Crystal & Space group & Case & Functional & Result \\
\hline
tetragonal Ag$_2$GaBSe$_4$ & I$\bar{4}$ & 300 K & r²SCAN & frequency below which heat is carried (50%) 36 cm-1; frequency below which heat is carried (90%) 126 cm-1 \\
trigonal Sr$_2$Bi$_2$Se$_5$ & P$\bar{3}$m1 & - & r2SCAN+rVV10 & isochoric specific heat at 298 K 0.221 J/(g K) \\